Within PBE, the (10-10) surface of C14 Laves phase KAu2 (P63/mmc) (10.0 Å film) (remark: doubtful) is found to have an average DOS within approximately ±0.2 eV of the Fermi level of 0.263 states/eV per atom. Within PBEsol, the (010) face of Pt5NiSi3 (Amm2, No. 38) (d_slab = 11.3 Å) is found to have an average DOS within approximately ±0.2 eV of the Fermi level of 0.273 states/eV per atom. A film, in (0001) orientation, of Sb (≈15 Å thick, Sb → Ge substitution at the outermost Sb sites) was studied in LDA (VWN) (remark: doubtful), where its average DOS within approximately ±0.2 eV of the Fermi level equals 0.568 states/eV per atom. Within PBEsol, the (001) face of NiB (Cmcm, No. 63) (d_slab = 5.9 Å) is found to have an average DOS within approximately ±0.2 eV of the Fermi level of 0.329 states/eV per atom. The (010) face of TaNb (Cmmm, No. 65) (d_slab = 9.3 Å) was studied in PBEsol, where its average DOS within approximately ±0.2 eV of the Fermi level equals 1.330 states/eV per atom. CuO (P42/mmc, No. 131) was studied in PBE, where its average DOS within approximately ±0.2 eV of the Fermi level equals 0.566 states/eV per atom and its average vF equals 2.915 10⁵ m/s. An ultrathin sheet of ZrSnSe4 (P2/m, No. 10) (2 ML) was studied in LDA, where its average DOS within approximately ±0.2 eV of the Fermi level equals 0.251 states/eV per atom. The (11-20) face of WMo2 (P-3m1, No. 164) (d_slab = 4.5 Å) was studied in PBE (remark: doubtful), where its average DOS within approximately ±0.2 eV of the Fermi level equals 1.055 states/eV per atom.